ordered Rb0.5K1.5ZnH4 [P-3m1, #164] by hybrid DFT (HSE06) => calculated energy gap 4.26 eV